CoFe₂CrTi₄ [R3m] by PBEsol -> density of states within about 0.2 eV of the Fermi level 0.638 states/eV per atom
GaAlBa [P6̄m2] by PBEsol+D3(BJ) -> elastic constant C13 20.26 GPa, elastic constant C33 63.65 GPa, elastic constant C44 27.75 GPa, Poisson's ratio (Hill average) 0.241, longitudinal speed of sound in a polycrystal 4.123 km/s, transverse speed of sound in a polycrystal 2.409 km/s